Simulation summary

Compound & Space group & Case & Theory & Result \\
\hline
AlB2-type CaSi2 & P6/mmm & (10-11) surface & r2SCAN & adsorption energy of intact H$_2$ (r²SCAN) -0.11 eV \\
ordered InSe$_{0.5}$S$_{0.5}$ & Pmn2$_1$ & - & r2SCAN+rVV10 & net magnetization 0.00 Bohr magnetons per atom \\
BiK$_2$RbSe$_3$ & P2$_1$3 & - & r2SCAN+rVV10 & cell volume per atom 33.9 A^3/atom \\
SnZnMgO$_4$ & Imma & - & HSE06 & calculated band gap E$_g$ 3.98 eV \\